First-principles data

r2SCAN+rVV10 predicts that AsOCl in P212121 has a theoretical density of 3.43 g/cm3, an energy above the lowest-energy combination of other phases of -11 meV atom⁻¹ and a cohesive energy E_c of 3.54 eV per atom.
r2SCAN gives CaBeB2O5 in C2 a theoretical density of 2.85 g/cm3, an energy above the lowest-energy combination of other phases of 80 meV atom⁻¹ and a cohesive energy E_c of 6.44 eV per atom.
r2SCAN predicts that Sc4N3 in I4/mmm has a theoretical density of 4.01 g/cm3, a cohesive energy E_c of 6.19 eV per atom and a density of states at the Fermi level of 0.333 per eV per atom.
r2SCAN+rVV10 gives Rb3Li4Mg4H5F10 in Cmmm a theoretical density of 3.22 g/cm3, an energy above the lowest-energy combination of other phases of 39 meV atom⁻¹ and a cohesive energy E_c of 3.85 eV per atom.
r2SCAN gives ordered AgBe3Ga0.5Al0.5O5 in Pm a theoretical density of 5.07 g/cm3, an energy above the lowest-energy combination of other phases of 38 meV atom⁻¹ and a cohesive energy E_c of 5.64 eV per atom.
r2SCAN predicts that MgRhGa in P-3m1 has a theoretical density of 7.25 g/cm3, an energy above the lowest-energy combination of other phases of 69 meV atom⁻¹, a cohesive energy E_c of 3.87 eV per atom and a density of states at the Fermi level of 0.40 per eV per atom.
r2SCAN predicts that SrRh3B2 in P6/mmm has a theoretical density of 8.58 g/cm3, an energy above the lowest-energy combination of other phases of -2 meV atom⁻¹, a cohesive energy E_c of 5.69 eV per atom and a density of states at the Fermi level of 0.21 per eV per atom.
r2SCAN+rVV10 predicts that Zr3Tl in Pm-3m has a theoretical density of 8.98 g/cm3, a cohesive energy E_c of 5.25 eV per atom and a density of states at the Fermi level of 0.725 per eV per atom.
r2SCAN predicts that PbV2O7 in Pa-3 has a theoretical density of 3.88 g/cm3, an energy above the lowest-energy combination of other phases of 76 meV atom⁻¹ and a cohesive energy E_c of 5.20 eV per atom.
r2SCAN+rVV10 predicts that NiW2S6 in P-3m1 has a theoretical density of 6.41 g/cm3, an energy above the lowest-energy combination of other phases of 53 meV atom⁻¹ and a cohesive energy E_c of 5.17 eV per atom.
r2SCAN predicts that LaSiAsO6 in P-6c2 has a theoretical density of 5.35 g/cm3, an energy above the lowest-energy combination of other phases of 88 meV atom⁻¹ and a cohesive energy E_c of 5.83 eV per atom.
r2SCAN gives LiPd2Te in Fm-3m a theoretical density of 8.78 g/cm3, an energy above the lowest-energy combination of other phases of 86 meV atom⁻¹, a cohesive energy E_c of 3.52 eV per atom and a density of states at the Fermi level of 0.37 per eV per atom.
r2SCAN+U gives Li2VO3 in Cc a theoretical density of 3.71 g/cm3 and an energy above the lowest-energy combination of other phases of 46 meV atom⁻¹.
r2SCAN gives NaGeB3 in Pa-3 a theoretical density of 3.48 g/cm3, an energy above the lowest-energy combination of other phases of 72 meV atom⁻¹ and a cohesive energy E_c of 4.77 eV per atom.
r2SCAN predicts that Hf3B2C2 in R-3m has a theoretical density of 12.09 g/cm3, an energy above the lowest-energy combination of other phases of 36 meV atom⁻¹, a cohesive energy E_c of 7.71 eV per atom and a density of states at the Fermi level of 0.15 per eV per atom.
r2SCAN gives Ba5Bi6O18 in R3 a theoretical density of 8.16 g/cm3, an energy above the lowest-energy combination of other phases of 24 meV atom⁻¹, a cohesive energy E_c of 4.40 eV per atom and a density of states at the Fermi level of 0.07 per eV per atom.
r2SCAN+rVV10 gives MgInGaTe2Se2 in R3m a theoretical density of 5.15 g/cm3, a cohesive energy E_c of 3.20 eV per atom and a density of states at the Fermi level of 0.134 per eV per atom.
vdW-DF-cx gives ZrGeSb in P4/nmm a theoretical density of 7.63 g/cm3, an energy above the lowest-energy combination of other phases of 2 meV atom⁻¹ and a density of states at the Fermi level of 0.33 per eV per atom.
r2SCAN gives C15 PrNi2 a theoretical density of 8.81 g/cm3, an energy above the lowest-energy combination of other phases of 32 meV atom⁻¹ and a density of states at the Fermi level of 0.43 per eV per atom.
r2SCAN+rVV10 gives Hg2Ta3Se6 in P3m1 a theoretical density of 9.23 g/cm3, an energy above the lowest-energy combination of other phases of 14 meV atom⁻¹, a cohesive energy E_c of 4.64 eV per atom and a density of states at the Fermi level of 0.50 per eV per atom.
r2SCAN predicts that Fe2IrB in I-4 has a theoretical density of 11.78 g/cm3, an energy above the lowest-energy combination of other phases of 61 meV atom⁻¹, a cohesive energy E_c of 5.83 eV per atom and a density of states at the Fermi level of 0.47 per eV per atom.
r2SCAN+rVV10 gives LiAs2O6 in C2/m a theoretical density of 4.80 g/cm3, an energy above the lowest-energy combination of other phases of 127 meV atom⁻¹ and a cohesive energy E_c of 4.11 eV per atom.
r2SCAN gives Mg4Hg2CdGa in I4/mcm a theoretical density of 6.80 g/cm3, a cohesive energy E_c of 1.61 eV per atom and a density of states at the Fermi level of 0.352 per eV per atom.
r2SCAN+rVV10 predicts that Pt3Sn2Sb in Cmcm has a theoretical density of 12.90 g/cm3, an energy above the lowest-energy combination of other phases of 5 meV atom⁻¹, a cohesive energy E_c of 5.19 eV per atom and a density of states at the Fermi level of 0.38 per eV per atom.